DFT results

HfZrO4 (P21), Na on Zr's site, an ordered alloy, in the growth that favours it most, with chemical potentials relative to the elements of -2.29 eV for Na and -9.04 eV for Zr | r²SCAN with HSE06 band edges (remark: not checked against measurements) | formation energy with Fermi level at valence band top (charge 0): 4.91 eV | formation energy with Fermi level at valence band top (charge -1): 6.00 eV | formation energy with Fermi level at valence band top (charge -3): 8.71 eV | formation energy with Fermi level in mid gap: 0.15 eV
bare Co(0001), surface Co atom (bonded to H and 9 Co; level with the adsorbate-free surface's top heavy atom; one of 2 alike) beside reacted RuCp2 (split into C10H9Ru (on Co) and H (on Co)), coverage 1.19 per nm² | r²SCAN+rVV10 (remark: other products may be lower) | bond length Co-H: 1.74 Å | shortest bond length Co-Co: 2.39 Å | longest bond length Co-Co: 2.50 Å